First-principles data

At the HSE06-D3(BJ)//r2SCAN+rVV10 with a ωB97M-V cluster correction level, the etch step (*Si)(*SiH)2SiH + H2O(g) → (*SiH)2SiH(OH) + *SiH (H2O breaking the Si-Si back bond) on (110) surface of silicon with every outermost atom terminated by a single hydrogen atom (simulation box with 1.25 nm² in-plane area) (remark: r2SCAN+rVV10 missed its lab check on barriers) shows an energy barrier from the adsorbed reactants to the transition state of 1.52 eV, a TS energy relative to isolated reactants of 1.40 eV, a back-reaction barrier of 1.62 eV and an overall activation energy (maximum energy increase from any state to any subsequent state) of 1.52 eV.

At the r2SCAN+rVV10 level, the reaction O-H* + Si(nPr)Cl3 → O-Si(nPr)Cl2* + HCl (first ligand exchange) on amorphous SiO2 surface bearing 4.1 OH groups per nm² (slab model with a 1.45 nm² lateral cell) (remark: this method missed its lab check on barriers; a higher saddle may lie on the way; one patch of a glass that a learned potential made) shows an activation barrier from the adsorbed state of 1.27 eV, an ETS relative to separated reactants of 0.46 eV, an Eb,rev referenced to the adsorbed products of 1.17 eV and an energetic span of the reaction path, desorption included (largest rise from any state to a later one) of 1.27 eV.